Simulation summary

rhombohedral iridium nickel silicide Ir4NiSi2 (R-3m, No. 166), +1.5% isotropic strain within the (0001) plane by PBEsol+DMFT -> largest persistent d-electron local moment in the paramagnet 0.220 μB, max. instantaneous d moment 1.045 μB, quasi-particle mass in units of the bare band mass 1.253
NiZrF6 (R-3m), on the lattice of PdZrF6 by PBEsol+DMFT -> largest persistent d-electron local moment in the paramagnet 1.943 μB, max. instantaneous d moment 1.958 μB
La2Co4SbAs3 (Amm2) by PBEsol+DMFT -> largest persistent d-electron local moment in the paramagnet 0.509 μB, max. instantaneous d moment 1.436 μB, quasi-particle mass in units of the bare band mass 1.884
LuRuZn2 (I4/mmm) by PBEsol+DMFT -> largest persistent d-electron local moment in the paramagnet 0.106 μB, max. instantaneous d moment 1.402 μB, quasi-particle mass in units of the bare band mass 1.107
L10 NiPt (P4/mmm) by PBEsol+DMFT -> largest persistent d-electron local moment in the paramagnet 0.331 μB, max. instantaneous d moment 1.067 μB, quasi-particle mass in units of the bare band mass 1.645
orthorhombic titanium(III) oxide (Immm, No. 71) by PBEsol+DMFT -> largest persistent d-electron local moment in the paramagnet 0.177 μB, max. instantaneous d moment 1.340 μB, quasi-particle mass in units of the bare band mass 1.367
monoclinic MoWTeS2Se (Pm, No. 6) by PBEsol+DMFT -> largest persistent d-electron local moment in the paramagnet 0.056 μB, max. instantaneous d moment 1.754 μB
rhombohedral yttrium nickelate (R-3c, No. 167), using the LaNiO3 cell parameters by PBEsol+DMFT -> largest persistent d-electron local moment in the paramagnet 0.651 μB, max. instantaneous d moment 1.382 μB, quasi-particle mass in units of the bare band mass 2.860
tetragonal Ni5AsTe2 (I4/mmm, No. 139) by PBEsol+DMFT -> largest persistent d-electron local moment in the paramagnet 0.094 μB, max. instantaneous d moment 0.993 μB, quasi-particle mass in units of the bare band mass 1.390
Pd6CuAg2Zn3 (P-1) by PBEsol+DMFT -> largest persistent d-electron local moment in the paramagnet 0.014 μB, max. instantaneous d moment 0.564 μB, quasi-particle mass in units of the bare band mass 1.017
tetragonal V3Mn2Fe intermetallic (P4/mmm, No. 123) by PBEsol+DMFT -> largest persistent d-electron local moment in the paramagnet 0.539 μB, max. instantaneous d moment 1.844 μB, quasi-particle mass in units of the bare band mass 1.484
cubic TiIrCuGa intermetallic (F-43m, No. 216) by PBEsol+DMFT -> largest persistent d-electron local moment in the paramagnet 0.144 μB, max. instantaneous d moment 1.563 μB, quasi-particle mass in units of the bare band mass 1.088
NbInSn (Cmcm) by PBEsol+DMFT -> largest persistent d-electron local moment in the paramagnet 0.132 μB, max. instantaneous d moment 1.772 μB, quasi-particle mass in units of the bare band mass 1.133
trigonal RuPt2 intermetallic (P-3m1, No. 164) by PBEsol+DMFT -> largest persistent d-electron local moment in the paramagnet 0.232 μB, max. instantaneous d moment 1.613 μB, quasi-particle mass in units of the bare band mass 1.107
rhombohedral strontium palladium bismuth oxide SrPdBi2O6 (R3, No. 146) by PBEsol+DMFT -> largest persistent d-electron local moment in the paramagnet 0.000 μB, max. instantaneous d moment 1.107 μB
hexagonal titanium aluminum silicide TiAlSi (P-62m, No. 189), using the ScAlSi cell parameters by PBEsol+DMFT -> largest persistent d-electron local moment in the paramagnet 0.273 μB, max. instantaneous d moment 1.681 μB, quasi-particle mass in units of the bare band mass 1.215
trigonal strontium manganese antimonide SrMn2Sb2 (P-3m1, No. 164) by PBEsol+DMFT (remark: not the ground state) -> largest persistent d-electron local moment in the paramagnet 3.675 μB, max. instantaneous d moment 3.796 μB
TiRhAl2 (P4mm) by PBEsol+DMFT -> largest persistent d-electron local moment in the paramagnet 0.206 μB, max. instantaneous d moment 1.644 μB, quasi-particle mass in units of the bare band mass 1.159
orthorhombic manganese iron boride MnFeB2 (Amm2, No. 38) by PBEsol+DMFT -> largest persistent d-electron local moment in the paramagnet 1.468 μB, max. instantaneous d moment 2.343 μB
tetragonal lanthanum nickel zinc boride La2NiZnB (P4/mmm, No. 123) by PBEsol+DMFT -> largest persistent d-electron local moment in the paramagnet 0.069 μB, max. instantaneous d moment 1.068 μB, quasi-particle mass in units of the bare band mass 1.062
ScRh3C (Pm-3m) by PBEsol+DMFT -> largest persistent d-electron local moment in the paramagnet 0.026 μB, max. instantaneous d moment 1.241 μB, quasi-particle mass in units of the bare band mass 1.125
hexagonal vanadium chromium boride VCr3B8 (P6/mmm, No. 191) by PBEsol+DMFT -> largest persistent d-electron local moment in the paramagnet 0.970 μB, max. instantaneous d moment 2.110 μB, quasi-particle mass in units of the bare band mass 2.242
RhCuTe4 (P2/m) by PBEsol+DMFT -> largest persistent d-electron local moment in the paramagnet 0.023 μB, max. instantaneous d moment 1.144 μB, quasi-particle mass in units of the bare band mass 1.019
SrCaNi2Si2 (P4mm) by PBEsol+DMFT -> largest persistent d-electron local moment in the paramagnet 0.069 μB, max. instantaneous d moment 0.964 μB, quasi-particle mass in units of the bare band mass 1.127
monoclinic Nb10SnPb intermetallic (C2/m, No. 12), -2.25% uniaxial strain parallel to [100] by PBEsol+DMFT -> largest persistent d-electron local moment in the paramagnet 0.142 μB, max. instantaneous d moment 1.751 μB, quasi-particle mass in units of the bare band mass 1.115
HfMoB2 (Amm2) by PBEsol+DMFT -> largest persistent d-electron local moment in the paramagnet 0.044 μB, max. instantaneous d moment 1.708 μB, quasi-particle mass in units of the bare band mass 1.055
CaInFeF6 (P3m1) by PBEsol+DMFT -> largest persistent d-electron local moment in the paramagnet 4.837 μB, max. instantaneous d moment 4.852 μB
cubic cobalt platinum germanide CoPtGe (F-43m, No. 216) by PBEsol+DMFT -> largest persistent d-electron local moment in the paramagnet 0.249 μB, max. instantaneous d moment 1.427 μB, quasi-particle mass in units of the bare band mass 1.500
tetragonal NiAgIn4 intermetallic (P4/mmm, No. 123) by PBEsol+DMFT -> largest persistent d-electron local moment in the paramagnet 0.026 μB, max. instantaneous d moment 0.955 μB, quasi-particle mass in units of the bare band mass 1.085
Nb2Co5Ni (Cmmm) by PBEsol+DMFT -> largest persistent d-electron local moment in the paramagnet 0.469 μB, max. instantaneous d moment 1.738 μB, quasi-particle mass in units of the bare band mass 1.698
rhombohedral lanthanum cobalt aluminum germanide LaCoAl4Ge2 (R-3m, No. 166) by PBEsol+DMFT -> largest persistent d-electron local moment in the paramagnet 0.101 μB, max. instantaneous d moment 1.290 μB, quasi-particle mass in units of the bare band mass 1.111
Co2NiMgC (P4/mmm) by PBEsol+DMFT -> largest persistent d-electron local moment in the paramagnet 0.336 μB, max. instantaneous d moment 1.416 μB, quasi-particle mass in units of the bare band mass 1.746